{"formula": "Hg5S4Se", "sg": "#139", "xc": "PBEsol", "V/N [A^3/atom]": 21}
{"formula": "WZn", "sg": "P21/m", "xc": "r2SCAN", "V/N [A^3/atom]": 15}
{"formula": "magnesium telluride", "sg": "#160", "case": "pressurized to 1 GPa", "xc": "TASK", "calculated band gap E_g [eV]": 4.6, "experiment": "MgTe (phase not stated) at ambient pressure: band gap = 3.49 eV"}
{"formula": "In2Rh", "sg": "#123", "xc": "HSE06", "calculated band gap E_g [eV]": 0.0}
{"formula": "AcLaLi4K2As4", "sg": "#12", "case": "under biaxial strain of -0.5% in the (001) plane", "xc": "PBEsol", "ΔE vs. the undeformed cell [meV atom⁻¹]": 0.274, "average in-plane stress (tensile positive) [GPa]": -0.355}
{"formula": "vanadium(IV) telluride", "sg": "#186", "xc": "LDA", "magnetic moment [μB/atom]": 0.3}
{"formula": "Ru3Ti2Zr", "sg": "#123", "xc": "OFR2", "V/N [A^3/atom]": 15}
{"formula": "RbBC", "sg": "#194", "xc": "r2SCAN", "V/N [A^3/atom]": 13}
{"formula": "Cs6OPo2", "sg": "#164", "xc": "PBEsol", "V/N [A^3/atom]": 43}
{"formula": "PbThRbCsS4", "sg": "#10", "xc": "r2SCAN", "V/N [A^3/atom]": 31}
{"formula": "GaNaRb2I4", "sg": "#10", "case": "pressurized to 1 GPa", "xc": "r2SCAN", "calculated band gap E_g [eV]": 3.3}
{"formula": "Sc4Si3", "sg": "#220", "xc": "PET-OMat-S (machine-learned potential)", "V/N [A^3/atom]": 20}
{"formula": "SrAsH", "sg": "#11", "case": "under biaxial strain of -1.6% in the (010) plane", "xc": "HSE06", "calculated min. direct gap [eV]": 1.303, "ΔE vs. the undeformed cell [meV atom⁻¹]": 2.514, "average in-plane stress (tensile positive) [GPa]": -1.154}
{"formula": "NaBaLaCl6", "sg": "P3", "case": "on the lattice of NaBaLaBr6", "xc": "r2SCAN", "remark": "without LO-TO splitting", "ω_max(Γ) [cm-1]": 195}
{"formula": "Li3NaB2F10", "sg": "#12", "xc": "HSE06", "remark": "doubtful: it includes the strain energy of another functional's geometry", "formation energy referenced to the I41/amd phases of Li2BF5 and Na2BF5 [meV atom⁻¹]": 4.528}
{"formula": "Bi2MgF12", "sg": "#2", "xc": "r2SCAN+D3(BJ)", "effective mass of electrons [m0]": 0.96}
{"formula": "Mg3CdSeTe3", "sg": "#38", "xc": "PBEsol+D3(BJ)", "static ε_r": 8}
{"formula": "Sn2CoI6", "sg": "#12", "xc": "LDA", "magnetic moment [μB/atom]": 0.3}
{"formula": "Rh2ZnIn", "sg": "P4/mmm", "case": "+2% biaxial strain in the (110) plane, other dimensions held", "xc": "HSE06", "minimum optical phonon frequency ω_min at the Γ point (imaginary modes negative) [cm-1]": 116.8}
{"formula": "VHfI6", "sg": "#12", "xc": "HSEsol", "highest spin magnetic moment among all atomic sites [μ_B]": 2.698}
{"formula": "Al6Ni2PtCoRu2", "sg": "#107", "xc": "SOGGA11", "DOS near E_F (about ±0.4 eV) [states/eV per atom]": 0.402, "near-E_F spin polarization [%]": -0.57, "highest spin magnetic moment among all atomic sites [μ_B]": 0.446, "formation energy referenced to the P4mm phases of RuPtNiAl3 and RuCoNiAl3 [meV atom⁻¹]": -8.496}
{"formula": "AgIrCu2", "sg": "#47", "xc": "MACE-MPA-0 (machine-learned potential)", "remark": "without LO-TO splitting", "ω_max(Γ) [cm-1]": 197}
{"formula": "AgMgTe2", "sg": "#38", "xc": "PBEsol", "V/N [A^3/atom]": 25}
{"formula": "SrCo2GeP", "sg": "I4mm", "xc": "PBEsol", "V/N [A^3/atom]": 17}
{"formula": "In2Au4La", "sg": "#139", "xc": "PBEsol", "minimum optical phonon frequency ω_min at the Γ point (imaginary modes negative) [cm-1]": 29.76, "ab-plane electron-phonon resistivity at 300 K [uOhm cm]": 19.63, "e-ph resistivity at 300 K (I ∥ c) [uOhm cm]": 22.86, "e-ph coupling constant": 0.365, "electronic mean free path ℓ at 300 K [nm]": 9.075}
{"formula": "ScNbO4", "sg": "C2/m", "case": "+0.8% biaxial strain in the (001) plane", "xc": "HSE06", "lattice parameter along the a axis [angstrom]": 12.95, "lattice parameter b [angstrom]": 3.921, "lattice constant c [angstrom]": 6.804, "ρ [g cm⁻³]": 4.062, "avg. NN distance r_NN [angstrom]": 1.927, "shortest Nb–neighbor distance in the first coordination shell [angstrom]": 1.790}
{"formula": "AlInAsSb", "sg": "#25", "case": "pressurized to 2 GPa", "xc": "PBEsol", "V/N [A^3/atom]": 27}
{"formula": "Al2InAs2P", "sg": "#156", "xc": "PBEsol+D3", "calculated min. direct gap [eV]": 1.166}
{"formula": "GaAlIn4P2As4", "sg": "#8", "case": "under biaxial strain of -1.5% in the (001) plane", "xc": "HSE06", "V/N [A^3/atom]": 25}
{"formula": "γ-GaSe", "sg": "R3m", "case": "+0.8% uniaxial strain along [11-20]", "xc": "r2SCAN+D3(BJ)", "remark": "without LO-TO splitting", "ω_max(Γ) [cm-1]": 309, "experiment": "unstrained GaSe (γ, R3m): highest zone-centre phonon = 307.4 cm⁻¹ (single crystal, 298 K, A1 mode, Raman scattering)"}
{"formula": "NiPdP", "sg": "#189", "case": "lattice fixed to that of FeNiP", "xc": "r2SCAN", "minimum optical phonon frequency ω_min at the Γ point (imaginary modes negative) [cm-1]": 130.1}
{"formula": "AuNiZr2", "sg": "#99", "xc": "r2SCAN", "V/N [A^3/atom]": 18}